Calculated properties

Crystal & Space group & Method & N(E$_F$) with SOC [per eV per atom] & E$_{coh}$ with spin-orbit coupling [eV atom⁻¹] \\
\hline
RuWTa$_4$ & P4/mmm & r²SCAN & 0.49 & 7.56 \\